Calculated properties

| Formula | Case | Functional | Remark | Reverse activation energy relative to the separately adsorbed products [eV] |
|---|---|---|---|---|
| CH dissociation (CH* → C* + H*) on Mo(110) with atomic oxygen preadsorbed at 10.7 nm⁻² | periodic surface cell of 1.12 square nanometres | RPBE//rev-vdW-DF2 | the layer rearranges into a lower form than its reference; the layer has a lower arrangement that the search missed; the layer rearranges into a higher form than its reference, and a lower one may exist | 1.13 |